r2SCAN ΔSCF on r2SCAN+rVV10 geometries gives a C atom (in C6H16HfN2; bonded to 3 H and N; one of 2 alike) of the adsorbed product of the step O-H* + O-Hf(NEtMe)3* → (O)2Hf(NEtMe)2* + HNEtMe (earlier: Hf(NEtMe)4 binds at O-H and loses NEtMe as HNEtMe) on amorphous HfO2 with 6.7 OH per nm² (coverage 0.84 per nm²) (remark: its lab check passed, but had no case like this; one small patch, and a learned potential made the glass; the product may have lower forms) a core-level C 1s binding energy (from the vacuum level of the adsorbate-free surface, calibrated to one measured line) of 289.86 eV.